| Formula | Space group | Case | Theory | Remark | Quadrupole coupling eQVzz/h of ⁶¹Ni [MHz] |
|---|---|---|---|---|---|
| BN | F-43m | Ni on B's site, charge -1, spin 1, about Cs symmetry, nucleus: Ni with 4 N at 1.81 to 1.82 Å, part of the defect and with the most spin | r2SCAN on HSE06 geometries | not checked against measurements | -57.8 |
| rutile stannic oxide | - | Ni substituting for Sn, charge -2, spin 1, about D2h symmetry, nucleus: Ni with 6 O at 2.08 to 2.09 Å, part of the defect and with the most spin | DD-PBE0 on HSE06 geometries | not checked against measurements | -3.98 |